Calculated properties

r2SCAN+D3(BJ)+SOC gives a neutral Te interstitial in Cd3Hg3S5Te (P3m1) (36-atom cell, from the pure elements) (remark: doubtful: it includes the strain energy of another functional's geometry) a defect formation energy of 1.32 eV.
DFT (r2SCAN) gives O incorporated on the S sublattice (site 4 of 4) in Sc5S7 (C2/m) (substituted fraction x = 1/21) an electronic DOS in a window of about ±0.4 eV centered on the Fermi energy of 0.237 states/eV per atom.
DFT (r2SCAN) predicts that the (0001) surface of MgAg3In3 (R-3) (11.1 Å film) has a surface energy γ of 0.90 J/m2.
DFT-PBEsol gives a neutral vanadium vacancy (next to 6 Ga and 6 V) in V5Ga3 (I-4m2) (32-atom host supercell) an electronic DOS in a window of about ±0.4 eV centered on the Fermi energy of 0.789 states/eV per atom.
SCAN+rVV10 predicts that neutral antisite Ti on the Al sublattice (site 2 of 2) in Al4TiGeO10 (Amm2) (48-atom cell, μi = μi(pure element)) (remark: doubtful: it includes the strain energy of another functional's geometry) has a defect formation energy of 0.89 eV.
DFT-PBEsol predicts that TaCoAl (P-62m) has a computed bandgap of 0.00 eV.
hybrid DFT (HSE06) predicts that Ge2Se3 (R-3m) has an electronic DOS in a window of about ±0.4 eV centered on the Fermi energy of 0.366 states/eV per atom.
hybrid DFT (HSE06) gives the (001) surface of Ta5Mo2 (C2/m) (7.2 Å film) (remark: doubtful: it includes the strain energy of another functional's geometry) a surface energy γ of 3.29 J/m2.
r2SCAN+rVV10 predicts that V6MoAl (Amm2) has an electronic DOS in a window of about ±0.4 eV centered on the Fermi energy of 1.063 states/eV per atom.
PBEsol+D3(BJ) predicts that a neutral H vacancy (site 3 of 3) in LiH3NI (P2_1) (24-atom cell, μi = μi(pure element)) (remark: doubtful: it includes the strain energy of another functional's geometry) has a defect formation energy of 2.87 eV.
TM predicts that V substituting for Zr in ZrSiO4 (I41/amd) (1 in 8) has a total spin moment per cell of 0.999 μB and a largest local spin magnetic moment μ_spin of 0.990 μB.
DFT (r2SCAN) predicts that Sn incorporated on the Sb sublattice (site 4 of 4) in Ga5Al2Sb7 (I-4m2) (7.14% Sn substitution) has an a-axis length of 4.332 angstrom, a lattice constant c of 43.33 angstrom and a relative variation of the volume per atom of 0.028 %.
rVV10 predicts that Hf2VS3Se3 (Cm) has an electronic DOS in a window of about ±0.2 eV centered on the Fermi energy of 0.493 states/eV per atom, an electron spin polarization in an energy window around EF of 84.73 % and a largest local spin magnetic moment μ_spin of 1.160 μB.
r2SCAN+SOC predicts that La4PdSn3 (Pmm2) has an electronic DOS in a window of about ±0.4 eV centered on the Fermi energy of 0.794 states/eV per atom.
optB86b-vdW gives Ru4Pd4SbAs3 (P-43m) an electronic DOS in a window of about ±0.4 eV centered on the Fermi energy of 0.576 states/eV per atom and an excess enthalpy over a mechanical mixture of F-43m RuPdSb and F-43m RuPdAs of 10.21 meV atom⁻¹.
r2SCAN+SOC gives ScTi2Ga4(101) surface (I4/mmm) (4.2 Å slab) (remark: doubtful: it includes the strain energy of another functional's geometry) a surface energy γ of 1.54 J/m2.